Simulation summary

crystal & space group & functional & result \\
\hline
strontium nickel gallium germanide (SrNiGaGe2) & I-4m2 & r2SCAN & unscreened free-carrier plasma energy ħω_p 3.99 eV; unscreened plasma energy (minimum over polarisation directions) 2.95 eV; lowest plasmon excitation energy 14.51 eV; −Re(ε)/Im(ε) at a wavelength of 633 nm 0.06; αs (opaque sample) 45 %; VLT (10 nm film) 27 % \\
iron protactinium chloride (FePa6Cl15) & I4/mmm & r2SCAN+U+rVV10 shifted to the HSE06 gap & zero-frequency electronic refractive index 2.44; ε_inf 5.97; refractive index at 589 nm 2.17; Δn(λ → ∞) 0.082; birefringence at 589 nm 0.407; absorption threshold for vertical transitions at α = 1 μm⁻¹ 1.19 eV \\
BiCu2AlSe4 & I-42m & r2SCAN+rVV10 & theoretical smallest direct band-gap energy Eg,dir 0.72 eV; theoretical band gap including spin-orbit coupling 0.12 eV \\
Sr-Cu compound Sr3Cu4 & Cmcm & r2SCAN & Drude plasma energy ħΩ_p 2.94 eV; √⟨v_F²⟩ 3.83 ×10⁵ m/s; figure of merit ρ0λ 23.8 ×10⁻¹⁶ Ω m²; smallest principal plasma frequency 2.16 eV; max. plasma freq. 3.31 eV; electrical resistivity times electron mean free path (ρ·λ) for transport along the best axis 19.2 ×10⁻¹⁶ Ω m² \\